When MnVC₂ in P-6m2, hexagonal (under uniaxial strain of -3% in the [0001] direction) is calculated with rSCAN, the DOS near EF (about ±0.2 eV) is 0.372 states/eV per atom and the mean carrier speed at the Fermi energy is 2.493 10⁵ m/s.
We ran r2SCAN on ZnGeN₂ in P-6m2, hexagonal (at the lattice parameters of ZnSiN₂) and found that its DOS near EF (about ±0.2 eV) is 0.255 states/eV per atom and its mean carrier speed at the Fermi energy is 4.497 10⁵ m/s.
When PtPb₄ in P4/nbm, tetragonal is calculated with PBE (remark: doubtful: the k-mesh, or the interpolation on it, may be too coarse), the DOS near EF (about ±0.2 eV) is 0.501 states/eV per atom.
We ran PBE on SnGe in R-3m (+1.5% uniaxial strain along [11-20]) and found that its DOS near EF (about ±0.2 eV) is 0.060 states/eV per atom, its strain energy is 1.377 meV atom⁻¹ and its uniaxial stress (+ tensile, − compressive) is 1.044 GPa.
We ran TPSS on ordered Sn₀.₁Si₀.₄Ge₀.₅ in R3m, rhombohedral and found that its DOS near EF (about ±0.2 eV) is 0.061 states/eV per atom.
When Mn₆RuPdN₂ in P4/mmm, tetragonal (under biaxial strain of +1.5% in the (001) plane, other dimensions fixed) is calculated with PBE (remark: doubtful), the DOS near EF (about ±0.2 eV) is 0.775 states/eV per atom, the spin polarization P close to the Fermi level is 15.58 %, the maximum local spin moment is 2.911 μB, the strain energy is 5.902 meV atom⁻¹ and the mean biaxial stress (tension positive) is 5.001 GPa.
When GeCSi₆ in Pm, monoclinic ((001) plane strained biaxially by -1.5%) is calculated with r2SCAN, the DOS near EF (about ±0.2 eV) is 0.085 states/eV per atom.
When NbWAsP₃ in Cm, monoclinic (under biaxial strain of +2.4% in the (001) plane, other dimensions fixed) is calculated with PBE, the DOS near EF (about ±0.2 eV) is 0.453 states/eV per atom.